Computed values

NbWSiC3 in P3m1, neutral antisite niobium on the silicon sublattice, 24-atom cell, from the pure elements
functional: DFT-PBEsol
formation energy: 0.37 eV